Relaxed structures from a DFT study of W substituting for Al at the coincidence interface of NiAl(110) with O-terminated α-quartz SiO2(0001)

They can include metastable forms and reference structures, such as a clean host or a free molecule. Learned potentials proposed many of the starting structures, and made any amorphous part.

A slab (Al91Ni92O96Si40W, net moment 2 μB), relaxed in r2SCAN with the first 54 atoms held:
320
Lattice="8.5906 0 0 0 20.2483 0 0 0 36.5" pbc="T T F"
Si 1.721 12.199 15.049
O 2.204 10.683 15.067
Si 1.805 7.101 15.336
Si 5.924 9.851 15.316
Si 1.688 17.089 15.341
Si 6.051 14.707 15.378
Si 6.151 19.43 15.353
Si 1.35 2.234 15.541
Si 5.831 4.633 15.468
O 5.475 0.411 16.125
O 1.165 8.38 16.137
O 6.087 8.532 16.229
O 5.422 11.062 16.289
O 6.557 13.489 16.318
O 2.344 15.921 16.283
O 1.01 3.581 16.354
O 2.326 6.003 16.386
O 5.229 15.69 16.383
O 0.728 17.831 16.438
O 6.41 18.176 16.367
O 6.87 3.853 16.504
Al 2.36 9.73 16.47
O 1.416 0.973 16.603
O 4.889 5.296 16.65
O 1.46 12.817 16.575
Al 8.49 4.444 17.481
Al 3.287 5 17.531
Al 5.874 12.322 17.498
Al 5.809 16.915 17.548
Al 3.006 16.685 17.829
Al 0.069 16.781 17.811
Al 0.117 0.612 17.944
Al 2.833 0.674 17.907
Al 5.644 0.659 17.853
Al 0.334 8.46 17.875
Al 0.188 12.48 17.932
Al 2.891 12.56 17.924
Ni 1.487 14.754 17.912
Al 5.774 8.43 17.958
Ni 4.417 14.513 18.017
Ni 7.367 14.653 18.017
Al 5.869 4.613 18.116
Ni 4.17 10.477 18.078
Ni 1.561 18.764 18.133
Ni 7.201 18.951 18.122
Ni 7.101 2.482 18.219
Ni 1.925 3.15 18.195
Ni 1.363 6.28 18.234
Ni 4.206 18.799 18.171
Ni 4.3 2.659 18.31
Ni 7.466 6.517 18.319
Ni 7.521 10.481 18.267
Ni 2.962 8.428 18.371
Ni 1.549 10.507 18.466
O 3.619 18.619 6.503
O 4.514 12.817 6.594
O 8.093 16.005 6.605
O 0.29 10.149 6.721
O 0.009 0.394 6.842
O 4.613 2.855 6.846
O 8.557 5.291 6.85
O 4.348 7.27 6.87
O 5.251 11.876 7.678
O 0.922 4.362 7.766
O 5.013 16.924 7.786
O 0.91 19.724 7.816
O 5.272 1.83 7.906
O 0.965 9.303 7.918
Si 7.526 16.323 8.049
Si 3.849 18.122 8.016
O 5.217 6.63 8.068
Si 4.049 12.869 8.143
Si 8.335 10.337 8.232
O 6.292 17.476 8.17
Si 8.287 0.369 8.429
Si 4.066 2.82 8.366
Si 8.296 5.2 8.441
Si 3.971 7.627 8.402
O 2.628 12.287 8.579
O 6.916 9.771 8.677
O 6.961 14.954 8.741
O 2.58 17.402 8.698
O 2.621 2.279 8.757
O 7.056 4.423 9.072
O 2.668 7.04 9.105
O 4.365 9.04 9.066
O 0.115 11.643 9.106
O 4.423 14.099 9.108
O 8.553 17.043 9.089
O 4.403 19.228 9.071
O 7.014 19.921 9.056
O 0.129 1.6 9.385
O 4.447 3.979 9.425
O 0.092 6.423 9.422
Si 5.734 9.573 9.749
Si 1.528 12.127 9.747
Si 5.807 14.618 9.795
Si 1.382 17.335 9.763
Si 5.695 19.638 9.929
Si 1.565 2.074 9.953
Si 5.845 4.386 10.131
Si 1.427 6.998 10.13
O 5.403 10.953 10.513
O 1.347 13.517 10.525
O 1.287 18.724 10.611
O 5.352 0.792 10.683
O 1.101 8.476 10.689
O 5.471 15.913 10.69
O 1.327 3.46 10.763
O 5.668 5.838 10.816
O 6.234 8.461 10.813
O 2.007 10.986 10.79
O 6.307 13.432 10.779
O 1.712 16.149 10.814
O 2.147 0.958 10.962
O 6 18.515 11.057
O 6.157 3.274 11.268
O 1.823 5.998 11.356
Si 1.654 9.666 11.636
Si 5.829 12.111 11.555
Si 1.588 14.736 11.551
Si 6.063 7.13 11.69
Si 5.788 17.074 11.746
Si 1.777 19.813 11.689
Si 5.725 1.824 11.849
Si 1.515 4.524 11.953
O 3.014 9.156 12.33
O 2.977 14.537 12.372
O 7.461 6.893 12.469
O 7.064 11.631 12.461
O 4.531 12.422 12.475
O 0.285 14.746 12.534
O 3.07 19.315 12.512
O 7.151 16.768 12.577
O 4.381 2.006 12.743
O 0.517 10.003 12.728
O 4.487 17.106 12.729
O 0.58 20.117 12.729
O 6.928 1.28 12.767
O 0.125 4.592 12.815
O 4.872 7.339 12.763
O 2.749 4.113 12.926
Si 3.886 13.626 13.338
Si 3.948 8.472 13.431
Si 8.174 15.882 13.443
Si 8.121 11.024 13.493
Si 3.876 18.368 13.533
Si 8.121 0.66 13.641
Si 8.047 5.869 13.561
Si 3.683 3.058 13.72
O 0.822 16.733 14.042
O 4.851 9.607 14.132
O 5.101 14.361 14.114
O 5.176 19.108 14.118
O 0.359 12.251 14.18
O 0.23 1.899 14.435
O 0.664 6.548 14.374
O 4.874 3.826 14.5
O 2.901 13.115 14.5
O 6.825 5.526 14.576
O 3.068 7.731 14.57
O 7.354 10.218 14.66
O 7.588 19.859 14.745
O 2.796 2.309 14.84
O 7.402 15.331 14.755
O 2.925 17.974 14.787
Ni 7.176 16.693 19.722
Ni 4.482 12.612 19.766
Ni 7.211 12.614 19.825
Ni 1.525 16.652 19.849
Ni 4.456 16.68 19.783
Ni 7.219 0.536 19.926
Al 0.116 14.623 19.901
Al 2.968 14.637 19.869
Al 5.851 14.645 19.9
Ni 1.518 0.438 19.989
Ni 4.361 0.498 19.99
Al 0.159 2.541 19.962
Ni 7.338 4.527 20.028
Ni 4.3 4.554 20.019
Al 5.812 6.529 20.04
Al 2.99 6.612 20.008
Ni 7.273 8.549 19.999
Al 5.836 10.587 19.979
Ni 1.552 12.595 20.016
Al 0.061 18.701 19.984
Al 5.799 18.746 19.993
Al 5.795 2.548 20.131
Ni 1.556 4.578 20.14
Ni 4.518 8.58 20.13
Al 2.924 18.692 20.057
Al 2.912 2.482 20.177
Al 0.156 6.57 20.218
Ni 1.479 8.593 20.245
Al 0.078 10.595 20.236
Al 3.061 10.555 20.165
Ni 1.547 14.637 21.872
Ni 7.234 14.646 21.921
Ni 4.423 14.656 21.892
Al 0.061 16.657 21.893
Al 2.984 16.658 21.904
Al 5.831 16.676 21.929
Al 0.077 0.478 22.002
Al 2.947 0.465 22.048
Al 5.823 0.479 22.025
Ni 7.283 2.502 22.032
Al 0.076 12.64 22.005
Al 3.023 12.633 21.984
Al 5.82 12.636 21.957
Ni 1.489 18.68 22.002
Ni 4.41 18.688 22.005
Ni 7.237 18.704 22.005
Ni 1.485 2.498 22.091
Ni 4.388 2.505 22.092
Al 0.105 4.531 22.119
Al 2.964 4.535 22.124
Al 5.83 4.525 22.072
Ni 4.408 6.541 22.053
Ni 7.232 6.526 22.097
Ni 1.587 6.56 22.139
Al 2.997 8.571 22.132
Al 5.865 8.562 22.104
Ni 1.573 10.611 22.131
Ni 4.455 10.594 22.104
Ni 7.203 10.62 22.104
Al 0.079 8.573 22.157
Al 0.113 14.641 23.928
Al 2.957 14.648 23.922
Ni 1.53 16.662 23.886
Ni 1.511 0.512 24.05
Ni 4.405 0.486 24.049
Ni 7.252 0.482 24.049
Ni 1.566 12.604 24.008
Ni 7.222 12.626 24.035
Al 5.819 14.657 23.986
Ni 4.404 16.684 24.031
Ni 7.231 16.663 24.029
Al 0.106 18.702 24.002
Al 2.937 18.707 23.996
Al 0.084 2.526 24.106
Al 2.955 2.513 24.097
Al 5.842 2.498 24.095
Ni 4.417 4.513 24.134
Al 5.82 6.549 24.139
Al 0.102 6.558 24.13
Al 2.997 6.553 24.147
Ni 4.421 8.574 24.13
Al 0.097 10.602 24.091
Al 2.987 10.598 24.104
Al 5.833 10.615 24.119
Ni 4.411 12.62 24.082
Al 5.823 18.69 24.066
Ni 7.25 4.544 24.161
Ni 1.53 4.55 24.157
Ni 1.538 8.582 24.165
Ni 7.26 8.58 24.151
Ni 4.266 14.699 25.944
Ni 7.364 14.68 25.95
Al 0.208 16.669 25.935
Al 0.113 12.615 25.98
Ni 1.543 14.609 25.96
Al 2.87 16.686 25.973
Ni 4.253 18.671 26.013
Ni 7.386 18.658 26.002
Al 5.831 0.4 26.101
Al 0.105 0.518 26.069
Al 2.953 0.509 26.06
Ni 1.536 2.525 26.113
Ni 4.411 2.489 26.11
Ni 7.245 2.509 26.116
Al 2.98 4.531 26.149
Ni 1.568 6.575 26.13
Ni 7.242 6.568 26.136
Al 2.994 8.599 26.14
Al 5.819 8.598 26.14
Ni 1.529 10.598 26.104
Ni 4.414 10.627 26.088
Ni 7.256 10.626 26.094
Al 2.987 12.609 26.113
Ni 1.531 18.757 26.058
Al 5.818 4.54 26.183
Al 0.105 4.562 26.188
Ni 4.399 6.571 26.201
Al 0.1 8.561 26.184
Al 5.775 12.745 26.196
W 5.802 16.633 26.185
Ni 5.819 18.588 27.821
Ni 1.476 12.646 27.934
Ni 7.371 12.636 27.914
Ni 5.841 14.848 27.886
Ni 7.553 16.722 27.901
Ni 1.561 0.512 28.003
Ni 4.37 0.501 28.041
Ni 7.272 0.521 28.041
Ni 4.116 16.638 27.999
Ni 1.573 4.506 28.067
Ni 0.117 6.492 28.104
Ni 1.572 8.653 28.089
Ni 4.393 8.688 28.075
Ni 7.238 8.675 28.089
Al 0.095 14.616 28.079
Al 2.959 14.587 28.096
Ni 1.518 16.718 28.111
Al 0.091 18.824 28.127
Al 0.111 2.505 28.224
Al 2.979 2.518 28.24
Al 5.819 2.482 28.167
Ni 7.248 4.512 28.155
Ni 4.368 4.601 28.17
Al 5.904 6.67 28.227
Al 0.107 10.669 28.217
Al 2.959 10.692 28.167
Al 5.85 10.683 28.15
Al 3 18.741 28.21
Al 2.882 6.607 28.273
Al 5.876 16.897 29.544
Al 5.839 19.866 29.707
Al 0.097 8.016 29.79
Al 5.827 4.567 30.004
Al 0.01 16.712 30.004

A slab (Al91Ni92O96Si40W, net moment 3.1 μB), relaxed in r2SCAN with the first 54 atoms held:
320
Lattice="8.5906 0 0 0 20.2483 0 0 0 36.5" pbc="T T F"
Si 1.721 12.199 15.049
O 2.204 10.683 15.067
Si 1.805 7.101 15.336
Si 5.924 9.851 15.316
Si 1.688 17.089 15.341
Si 6.051 14.707 15.378
Si 6.151 19.43 15.353
Si 1.35 2.234 15.541
Si 5.831 4.633 15.468
O 5.475 0.411 16.125
O 1.165 8.38 16.137
O 6.087 8.532 16.229
O 5.422 11.062 16.289
O 6.557 13.489 16.318
O 2.344 15.921 16.283
O 1.01 3.581 16.354
O 2.326 6.003 16.386
O 5.229 15.69 16.383
O 0.728 17.831 16.438
O 6.41 18.176 16.367
O 6.87 3.853 16.504
Al 2.36 9.73 16.47
O 1.416 0.973 16.603
O 4.889 5.296 16.65
O 1.46 12.817 16.575
Al 8.49 4.444 17.481
Al 3.287 5 17.531
Al 5.874 12.322 17.498
Al 5.809 16.915 17.548
Al 3.006 16.685 17.829
Al 0.069 16.781 17.811
Al 0.117 0.612 17.944
Al 2.833 0.674 17.907
Al 5.644 0.659 17.853
Al 0.334 8.46 17.875
Al 0.188 12.48 17.932
Al 2.891 12.56 17.924
Ni 1.487 14.754 17.912
Al 5.774 8.43 17.958
Ni 4.417 14.513 18.017
Ni 7.367 14.653 18.017
Al 5.869 4.613 18.116
Ni 4.17 10.477 18.078
Ni 1.561 18.764 18.133
Ni 7.201 18.951 18.122
Ni 7.101 2.482 18.219
Ni 1.925 3.15 18.195
Ni 1.363 6.28 18.234
Ni 4.206 18.799 18.171
Ni 4.3 2.659 18.31
Ni 7.466 6.517 18.319
Ni 7.521 10.481 18.267
Ni 2.962 8.428 18.371
Ni 1.549 10.507 18.466
O 3.619 18.617 6.502
O 4.515 12.816 6.594
O 8.095 16.004 6.606
O 0.29 10.148 6.721
O 0.008 0.393 6.843
O 4.614 2.854 6.846
O 8.557 5.291 6.849
O 4.348 7.269 6.87
O 5.252 11.876 7.678
O 0.923 4.362 7.765
O 5.014 16.924 7.787
O 0.912 19.725 7.816
O 5.273 1.829 7.908
O 0.965 9.304 7.918
Si 3.85 18.122 8.015
O 5.217 6.63 8.069
Si 4.05 12.869 8.143
Si 7.527 16.323 8.05
Si 8.335 10.337 8.232
O 6.293 17.475 8.17
Si 8.288 0.368 8.43
Si 4.067 2.819 8.366
Si 8.297 5.2 8.44
Si 3.971 7.627 8.402
O 2.629 12.287 8.579
O 6.916 9.771 8.678
O 6.962 14.954 8.743
O 2.581 17.402 8.699
O 2.621 2.279 8.757
O 7.056 4.423 9.071
O 2.669 7.04 9.105
O 4.365 9.041 9.065
O 0.115 11.644 9.105
O 4.423 14.1 9.107
O 8.554 17.044 9.09
O 4.404 19.228 9.069
O 7.017 19.918 9.059
O 0.129 1.6 9.385
O 4.447 3.979 9.425
O 0.093 6.423 9.421
Si 5.734 9.573 9.749
Si 1.529 12.128 9.747
Si 5.807 14.618 9.796
Si 1.383 17.335 9.763
Si 5.695 19.638 9.929
Si 1.565 2.074 9.953
Si 5.846 4.386 10.13
Si 1.427 6.998 10.13
O 5.403 10.953 10.513
O 1.347 13.518 10.525
O 1.288 18.725 10.611
O 5.352 0.792 10.682
O 1.101 8.476 10.689
O 5.47 15.914 10.69
O 1.327 3.461 10.762
O 5.669 5.838 10.816
O 6.234 8.461 10.814
O 2.006 10.986 10.79
O 6.306 13.432 10.78
O 1.713 16.149 10.815
O 2.147 0.959 10.963
O 5.999 18.516 11.059
O 6.157 3.274 11.268
O 1.823 5.999 11.356
Si 1.654 9.666 11.636
Si 5.829 12.111 11.556
Si 1.589 14.736 11.551
Si 6.063 7.13 11.69
Si 5.787 17.074 11.747
Si 1.778 19.814 11.689
Si 5.725 1.824 11.849
Si 1.515 4.524 11.953
O 3.014 9.156 12.33
O 2.978 14.537 12.372
O 7.461 6.893 12.469
O 7.064 11.631 12.46
O 4.531 12.421 12.476
O 0.285 14.746 12.535
O 3.071 19.316 12.513
O 7.15 16.767 12.577
O 4.382 2.006 12.743
O 0.517 10.003 12.728
O 4.487 17.105 12.73
O 0.581 20.116 12.73
O 6.929 1.279 12.766
O 0.125 4.592 12.815
O 4.872 7.338 12.763
O 2.749 4.113 12.926
Si 3.886 13.626 13.338
Si 3.948 8.472 13.431
Si 8.174 15.881 13.443
Si 8.122 11.023 13.493
Si 3.876 18.369 13.533
Si 8.121 0.66 13.641
Si 8.047 5.869 13.561
Si 3.683 3.058 13.719
O 0.822 16.734 14.042
O 4.851 9.607 14.132
O 5.102 14.36 14.113
O 5.176 19.107 14.118
O 0.359 12.251 14.18
O 0.23 1.899 14.435
O 0.664 6.548 14.374
O 4.874 3.827 14.499
O 2.901 13.115 14.5
O 6.825 5.526 14.576
O 3.068 7.731 14.569
O 7.354 10.218 14.66
O 7.588 19.859 14.744
O 2.796 2.309 14.84
O 7.402 15.331 14.755
O 2.925 17.975 14.787
Ni 7.178 16.69 19.723
Ni 4.482 12.615 19.764
Ni 7.212 12.616 19.823
Ni 1.525 16.65 19.848
Ni 4.453 16.679 19.782
Ni 7.22 0.535 19.922
Al 0.12 14.62 19.904
Al 2.965 14.636 19.873
Al 5.851 14.645 19.902
Ni 1.517 0.436 19.989
Ni 4.36 0.494 19.989
Al 0.16 2.539 19.958
Ni 7.343 4.53 20.017
Ni 4.297 4.555 20.011
Al 5.81 6.529 20.037
Al 2.988 6.613 20.007
Ni 7.272 8.546 20.002
Al 5.837 10.588 19.983
Ni 1.553 12.591 20.021
Al 0.061 18.698 19.988
Al 5.802 18.742 19.992
Al 5.795 2.546 20.126
Ni 1.556 4.577 20.138
Ni 4.517 8.578 20.133
Al 2.92 18.688 20.06
Al 2.911 2.479 20.175
Al 0.158 6.573 20.217
Ni 1.48 8.596 20.248
Al 0.075 10.596 20.238
Al 3.063 10.558 20.169
Ni 1.547 14.63 21.89
Ni 7.241 14.644 21.926
Ni 4.417 14.66 21.899
Al 0.069 16.653 21.902
Al 2.976 16.653 21.907
Al 5.836 16.671 21.915
Al 0.07 0.471 21.996
Al 2.954 0.457 22.044
Al 5.824 0.472 22.016
Ni 7.283 2.498 22.019
Al 0.078 12.638 22.014
Al 3.022 12.633 21.995
Al 5.82 12.634 21.951
Ni 1.487 18.679 22.018
Ni 4.41 18.674 22.002
Ni 7.241 18.688 22.016
Ni 1.483 2.492 22.092
Ni 4.39 2.499 22.083
Al 0.103 4.528 22.108
Al 2.963 4.531 22.115
Al 5.829 4.523 22.059
Ni 4.408 6.54 22.053
Ni 7.231 6.526 22.093
Ni 1.587 6.56 22.138
Al 2.998 8.571 22.136
Al 5.864 8.562 22.111
Ni 1.572 10.614 22.134
Ni 4.457 10.594 22.114
Ni 7.202 10.62 22.112
Al 0.077 8.574 22.159
Ni 1.538 16.661 23.907
Ni 1.504 0.488 24.023
Ni 4.42 0.477 24.047
Ni 7.238 0.472 24.047
Ni 1.564 12.61 24.027
Ni 7.216 12.629 24.037
Al 0.106 14.64 23.952
Al 2.971 14.644 23.951
Al 5.819 14.656 23.961
Ni 4.405 16.682 23.982
Ni 7.234 16.665 24.006
Al 0.087 18.69 24.022
Al 2.957 18.696 24.007
Al 0.078 2.516 24.098
Al 2.958 2.505 24.09
Al 5.84 2.493 24.09
Ni 1.528 4.547 24.143
Ni 4.418 4.508 24.108
Ni 7.247 4.537 24.133
Al 3 6.548 24.144
Al 5.821 6.541 24.141
Al 0.095 6.553 24.128
Ni 4.421 8.566 24.138
Al 0.095 10.603 24.1
Al 2.988 10.598 24.108
Al 5.839 10.604 24.13
Ni 4.424 12.618 24.088
Al 5.821 18.692 24.052
Ni 1.535 8.578 24.164
Ni 7.263 8.569 24.163
Ni 7.273 14.669 25.948
Al 0.174 16.653 25.932
Al 0.113 0.481 26.014
Al 2.938 0.485 25.997
Al 0.092 12.629 25.992
Ni 1.547 14.618 25.979
Ni 4.369 14.684 25.955
Al 2.916 16.666 25.967
Ni 1.537 18.706 26.037
Ni 4.325 18.694 26.042
Al 5.831 0.404 26.137
Ni 1.529 2.514 26.107
Ni 4.424 2.477 26.133
Ni 7.234 2.488 26.132
Al 2.984 4.519 26.121
Ni 1.564 6.559 26.121
Ni 7.234 6.56 26.149
Al 2.989 8.59 26.139
Al 5.82 8.58 26.15
Ni 1.53 10.6 26.103
Ni 4.412 10.61 26.097
Ni 7.264 10.608 26.113
Al 3 12.622 26.108
Al 5.787 16.688 26.105
Ni 7.3 18.663 26.052
Al 0.093 4.55 26.157
Al 5.819 4.517 26.163
Ni 4.399 6.56 26.21
Al 0.107 8.553 26.194
Al 5.781 12.701 26.206
Ni 1.554 0.456 27.942
Ni 1.484 12.643 27.925
Ni 7.352 12.612 27.943
Ni 7.45 16.673 27.865
Ni 4.228 0.46 27.975
Ni 7.41 0.488 27.99
Ni 1.566 4.499 28.026
Ni 5.874 14.758 27.961
Ni 4.201 16.604 27.955
Ni 1.492 16.658 28.03
Ni 7.248 4.507 28.104
Ni 4.37 4.573 28.118
Ni 0.137 6.503 28.089
Ni 7.233 8.635 28.102
Ni 1.59 8.657 28.094
Ni 4.392 8.664 28.081
Al 0.067 14.595 28.055
Al 2.998 14.579 28.073
Ni 5.795 18.633 28.064
Al 0.102 18.734 28.101
Al 0.112 2.502 28.22
Al 2.973 2.513 28.223
Al 5.85 10.649 28.163
Al 0.115 10.654 28.219
Al 2.966 10.69 28.166
Al 2.998 18.647 28.176
W 5.824 2.396 28.281
Al 2.875 6.599 28.257
Al 5.896 6.617 28.281
Al 5.867 16.753 29.579
Al 5.819 0.079 29.672
Al 0.127 8.013 29.796
Al 5.821 4.294 30.012
Al 0.003 16.651 29.959

A slab (Al91Ni92O96Si40W, net moment 1.9 μB), relaxed in r2SCAN with the first 54 atoms held:
320
Lattice="8.5906 0 0 0 20.2483 0 0 0 36.5" pbc="T T F"
Si 1.721 12.199 15.049
O 2.204 10.683 15.067
Si 1.805 7.101 15.336
Si 5.924 9.851 15.316
Si 1.688 17.089 15.341
Si 6.051 14.707 15.378
Si 6.151 19.43 15.353
Si 1.35 2.234 15.541
Si 5.831 4.633 15.468
O 5.475 0.411 16.125
O 1.165 8.38 16.137
O 6.087 8.532 16.229
O 5.422 11.062 16.289
O 6.557 13.489 16.318
O 2.344 15.921 16.283
O 1.01 3.581 16.354
O 2.326 6.003 16.386
O 5.229 15.69 16.383
O 0.728 17.831 16.438
O 6.41 18.176 16.367
O 6.87 3.853 16.504
Al 2.36 9.73 16.47
O 1.416 0.973 16.603
O 4.889 5.296 16.65
O 1.46 12.817 16.575
Al 8.49 4.444 17.481
Al 3.287 5 17.531
Al 5.874 12.322 17.498
Al 5.809 16.915 17.548
Al 3.006 16.685 17.829
Al 0.069 16.781 17.811
Al 0.117 0.612 17.944
Al 2.833 0.674 17.907
Al 5.644 0.659 17.853
Al 0.334 8.46 17.875
Al 0.188 12.48 17.932
Al 2.891 12.56 17.924
Ni 1.487 14.754 17.912
Al 5.774 8.43 17.958
Ni 4.417 14.513 18.017
Ni 7.367 14.653 18.017
Al 5.869 4.613 18.116
Ni 4.17 10.477 18.078
Ni 1.561 18.764 18.133
Ni 7.201 18.951 18.122
Ni 7.101 2.482 18.219
Ni 1.925 3.15 18.195
Ni 1.363 6.28 18.234
Ni 4.206 18.799 18.171
Ni 4.3 2.659 18.31
Ni 7.466 6.517 18.319
Ni 7.521 10.481 18.267
Ni 2.962 8.428 18.371
Ni 1.549 10.507 18.466
O 3.618 18.619 6.503
O 4.515 12.815 6.595
O 8.093 16.004 6.605
O 0.292 10.147 6.721
O 0.008 0.393 6.843
O 4.614 2.854 6.846
O 8.557 5.292 6.85
O 4.348 7.27 6.87
O 5.253 11.875 7.679
O 0.922 4.362 7.766
O 5.015 16.926 7.782
O 0.911 19.725 7.816
O 5.273 1.83 7.908
O 0.966 9.303 7.919
Si 7.527 16.323 8.049
Si 3.85 18.122 8.015
O 5.217 6.63 8.069
Si 4.051 12.868 8.144
Si 8.336 10.337 8.232
O 6.293 17.477 8.169
Si 8.287 0.37 8.429
Si 4.067 2.82 8.366
Si 8.297 5.201 8.44
Si 3.971 7.627 8.402
O 2.629 12.286 8.58
O 6.917 9.771 8.678
O 6.962 14.955 8.742
O 2.582 17.401 8.698
O 2.621 2.28 8.757
O 7.056 4.423 9.072
O 2.669 7.04 9.105
O 4.365 9.041 9.065
O 0.116 11.643 9.105
O 4.424 14.099 9.107
O 8.554 17.044 9.088
O 4.404 19.228 9.07
O 7.016 19.921 9.058
O 0.129 1.601 9.384
O 4.447 3.98 9.425
O 0.093 6.423 9.422
Si 5.735 9.574 9.749
Si 1.529 12.128 9.747
Si 5.808 14.618 9.796
Si 1.383 17.335 9.762
Si 5.695 19.638 9.929
Si 1.565 2.075 9.953
Si 5.846 4.386 10.131
Si 1.427 6.998 10.13
O 5.404 10.954 10.512
O 1.347 13.518 10.524
O 1.288 18.725 10.61
O 5.352 0.792 10.683
O 1.102 8.477 10.688
O 5.47 15.913 10.69
O 1.328 3.461 10.762
O 5.669 5.838 10.816
O 6.234 8.461 10.814
O 2.006 10.987 10.791
O 6.308 13.433 10.781
O 1.713 16.149 10.815
O 2.147 0.959 10.963
O 6 18.515 11.057
O 6.157 3.274 11.268
O 1.823 5.999 11.356
Si 1.655 9.666 11.636
Si 5.829 12.111 11.555
Si 1.588 14.736 11.551
Si 6.063 7.13 11.69
Si 5.788 17.074 11.746
Si 1.777 19.813 11.688
Si 5.725 1.824 11.849
Si 1.515 4.524 11.953
O 3.014 9.156 12.33
O 2.977 14.537 12.372
O 7.461 6.893 12.469
O 7.065 11.63 12.46
O 4.532 12.422 12.476
O 0.285 14.746 12.534
O 3.07 19.316 12.513
O 7.15 16.767 12.577
O 4.381 2.007 12.743
O 0.518 10.003 12.729
O 4.487 17.106 12.729
O 0.58 20.116 12.729
O 6.928 1.28 12.768
O 0.124 4.592 12.814
O 4.872 7.339 12.763
O 2.748 4.113 12.926
Si 3.886 13.626 13.338
Si 3.948 8.472 13.431
Si 8.174 15.881 13.443
Si 8.122 11.023 13.493
Si 3.876 18.369 13.533
Si 8.121 0.66 13.641
Si 8.047 5.869 13.561
Si 3.682 3.058 13.72
O 0.822 16.733 14.042
O 4.851 9.607 14.132
O 5.102 14.361 14.113
O 5.176 19.107 14.118
O 0.359 12.251 14.18
O 0.23 1.899 14.435
O 0.664 6.548 14.374
O 4.873 3.827 14.5
O 2.901 13.115 14.5
O 6.825 5.526 14.576
O 3.068 7.731 14.569
O 7.354 10.218 14.66
O 7.588 19.859 14.744
O 2.796 2.309 14.84
O 7.402 15.331 14.755
O 2.925 17.975 14.787
Ni 7.174 16.69 19.711
Ni 4.484 12.613 19.762
Ni 7.215 12.616 19.832
Ni 1.528 16.652 19.844
Ni 4.454 16.678 19.776
Ni 7.222 0.533 19.927
Al 0.119 14.622 19.902
Al 2.966 14.635 19.874
Al 5.85 14.644 19.903
Ni 1.517 0.439 19.99
Ni 4.361 0.496 19.997
Al 0.159 2.54 19.964
Ni 7.338 4.527 20.029
Ni 4.301 4.556 20.018
Al 5.812 6.529 20.039
Al 2.99 6.612 20.006
Ni 7.274 8.545 19.995
Al 5.838 10.588 19.983
Ni 1.55 12.595 20.024
Al 0.062 18.701 19.981
Al 5.8 18.744 19.987
Al 5.796 2.546 20.132
Ni 1.559 4.578 20.141
Ni 4.518 8.58 20.128
Al 2.921 18.693 20.056
Al 2.914 2.481 20.18
Al 0.157 6.569 20.217
Ni 1.478 8.591 20.242
Al 0.075 10.595 20.239
Al 3.061 10.558 20.168
Ni 1.542 14.634 21.89
Ni 7.242 14.644 21.925
Ni 4.416 14.659 21.904
Al 0.062 16.654 21.886
Al 2.978 16.656 21.897
Al 5.835 16.673 21.9
Al 0.08 0.479 22.008
Al 5.827 0.48 22.024
Ni 7.286 2.504 22.032
Al 0.078 12.64 22.02
Al 3.018 12.633 21.995
Al 5.82 12.636 21.956
Ni 1.483 18.68 22.003
Ni 4.413 18.683 21.995
Ni 7.245 18.703 21.999
Al 2.947 0.462 22.053
Ni 1.488 2.496 22.097
Ni 4.39 2.499 22.098
Al 0.108 4.528 22.12
Al 2.968 4.532 22.126
Al 5.829 4.523 22.071
Ni 4.409 6.547 22.053
Ni 7.233 6.525 22.094
Ni 1.589 6.556 22.137
Al 2.996 8.571 22.13
Al 5.868 8.564 22.104
Ni 1.57 10.61 22.134
Ni 4.456 10.595 22.108
Ni 7.205 10.625 22.116
Al 0.078 8.573 22.154
Al 2.958 14.645 23.949
Ni 1.521 16.652 23.879
Ni 1.56 12.615 24.035
Al 0.103 14.64 23.963
Al 5.825 14.653 23.961
Ni 4.408 16.677 23.966
Ni 7.234 16.661 23.972
Al 0.087 18.693 24.007
Al 2.954 18.695 23.977
Al 5.829 18.693 24.029
Ni 1.512 0.491 24.066
Ni 4.413 0.476 24.063
Ni 7.252 0.478 24.055
Al 0.088 2.515 24.115
Al 2.956 2.502 24.102
Al 5.848 2.492 24.098
Ni 4.422 4.504 24.133
Al 2.998 6.545 24.146
Al 5.822 6.544 24.138
Al 0.104 6.551 24.127
Ni 4.419 8.569 24.127
Ni 7.267 8.574 24.148
Al 0.096 10.604 24.101
Al 2.985 10.6 24.103
Al 5.836 10.607 24.127
Ni 4.416 12.625 24.082
Ni 7.219 12.632 24.059
Ni 1.533 4.542 24.159
Ni 7.251 4.54 24.154
Ni 1.536 8.578 24.159
Ni 4.353 14.684 25.937
Al 0.161 16.655 25.92
Al 2.896 16.675 25.929
Al 0.096 12.631 26.005
Ni 1.548 14.622 26.02
Ni 7.273 14.661 25.969
Ni 1.538 18.742 26.002
Ni 4.317 18.676 25.983
Ni 7.327 18.656 26.04
Al 5.848 0.386 26.133
Al 0.087 0.502 26.082
Al 2.979 0.485 26.072
Ni 1.55 2.509 26.119
Ni 4.42 2.479 26.113
Ni 7.238 2.494 26.124
Al 2.984 4.522 26.149
Ni 1.566 6.561 26.128
Ni 7.249 6.559 26.131
Al 2.989 8.585 26.134
Al 5.821 8.586 26.137
Ni 1.528 10.599 26.108
Ni 4.404 10.604 26.084
Ni 7.264 10.614 26.111
Al 2.995 12.612 26.104
Al 5.789 16.682 26.082
Al 0.108 4.543 26.184
Al 5.824 4.529 26.185
Ni 4.401 6.559 26.201
Al 0.105 8.552 26.185
Al 5.771 12.696 26.199
Ni 7.407 16.612 27.846
Ni 1.484 12.646 27.939
Ni 7.339 12.614 27.946
Ni 4.179 16.576 27.896
Ni 1.573 0.488 28.007
Ni 4.396 0.467 28.014
Ni 5.824 14.694 27.963
Ni 1.489 16.613 28
Ni 5.733 18.578 27.987
Ni 7.297 0.44 28.116
Ni 1.573 4.478 28.069
Ni 0.12 6.477 28.104
Ni 1.579 8.642 28.088
Ni 4.386 8.664 28.071
Ni 7.238 8.657 28.088
Al 3.052 14.516 28.083
Al 0.052 14.594 28.13
W 0.201 18.724 28.082
Al 0.111 2.471 28.22
Al 3.006 2.506 28.233
Al 5.828 2.45 28.173
Ni 7.262 4.484 28.154
Ni 4.373 4.588 28.17
Al 5.912 6.649 28.221
Al 0.115 10.657 28.222
Al 2.961 10.685 28.167
Al 5.838 10.652 28.154
Al 3.029 18.667 28.17
Al 2.876 6.584 28.27
Al 5.776 16.637 29.588
Al 0.105 8.005 29.785
Al 6.918 19.053 29.923
Al 5.833 4.54 29.997
Al 8.495 16.921 29.966
